## La2Ru4AlIn3B2 (space group I4mm)
GGA-PBEsol results
volume: 18 Å^3/atom

## BaCu2Al (space group R-3m), (10-10) facet, 3.7 Å thin film
HSEsol results
WF: 3.5 eV

## ordered Ba0.75Ca0.25Se (space group Cmmm)
PBEsol+D3(BJ) results
remark: doubtful: it includes the strain energy of another functional's geometry
formation energy per atom: -2.0 eV atom⁻¹

## Ba2F2BrI (space group P4mm), S substituting for Br, 1 in 4
HISS results
calculated HOMO-LUMO gap: 2.811 eV
total spin magnetic moment of the cell: 1 Bohr magnetons
maximum site-projected spin moment: 0.865 Bohr magnetons

## Ni3AgCu2Sn2 (space group Pm)
GGA-PBEsol results
volume: 14 Å^3/atom

## HfMoZr4N6 (space group Pm)
MACE-MPA-0 (machine-learned potential) results
compression modulus: 254 GPa

## HfZr2Pt4Sb4 (space group Fmm2), Co_Pt, sublattice concentration 1/12
r²SCAN results
remark: doubtful
total spin magnetic moment of the cell: 0.291 Bohr magnetons
maximum site-projected spin moment: 0.242 Bohr magnetons

## V2CdBr6, neutral antisite vanadium on the Br sublattice (next to 3 V) in a sheet, supercell of 27 atoms
HSE results
remark: not the ground state; doubtful
calculated largest eigenvalue gap in the neighborhood of the Fermi level: 1.834 eV
calculated HOMO-LUMO gap: 1.834 eV
total spin magnetic moment of the cell: 10 Bohr magnetons
maximum site-projected spin moment: 2.596 Bohr magnetons

## BaCaRh2Ge2 (space group P4mm)
optB88-vdW results
density of states N(E) averaged over approximately E_F ± 0.4 eV: 0.536 states/eV per atom

## BaIrPtGa2 (space group P4/nmm), (1 0 0) facet, 10.9 Å thin film
HSE results
density of states N(E) averaged over approximately E_F ± 0.2 eV: 0.364 states/eV per atom

## Na2ScO6I (space group R-3)
HSE results
calculated minimum direct band gap: 4.498 eV

## MgIrGe (space group P4/nmm)
SCAN+rVV10 results
density of states N(E) averaged over approximately E_F ± 0.2 eV: 0.399 states/eV per atom

## MgLa2CBi (space group P4/mmm), neutral V_Mg, 40-atom host supercell, chemical potentials taken from the elemental phases
SCAN+rVV10 results
remark: doubtful: it includes the strain energy of another functional's geometry
formation enthalpy: 0.7 eV

## Pd5Ni (space group R32), Ag_Pd (next to 3 Ni and 9 Pd), sublattice concentration 1/20
r²SCAN results
a-axis length: 4.718 Å
unit-cell edge length c: 13.60 Å
average distance from the impurity site to the 12 nearest atoms: 2.759 Å
volume change per atom: 0.760 %

## TiMo8 (space group I4/mmm), (1 0 0) facet, 9.4 Å thin film
r²SCAN results
surface energy per unit area: 3.6 J m⁻²

## ScZrRuCo (space group F-43m), (1 1 0) facet, 4.5 Å thin film
r²SCAN results
avg. NN distance r_NN: 2.551 Å
vertical distance between the film's topmost and bottommost nuclei: 2.477 Å
shortest interatomic contact: 2.524 Å